Simulation summary

Q: What does LAK ΔSCF on r2SCAN geometries give for a Zn atom (neighbours O at 1.93, 1.94 and 1.99 Å; H at 1.72 Å; nearest metal Zn at 2.88 Å; 1.72 Å from the defect) at an O vacancy holding two H (charge 0; as two H on metals; the missing O was bonded to 2 In and 2 Zn; nearest metals Zn at 2.1 Å, In at 2.2 Å, Zn at 2.6 Å, In at 3.2 Å and Ga at 3.4 Å) in a-InGaZnO₄ at a low density of 5.24 g/cm³ (remark: not checked against measurements; a learned potential made the glass; includes a lasting rearrangement of the glass)?
A: The ΔBE(Zn 2p) relative to the Zn mean in the defect-free film is -0.14 eV.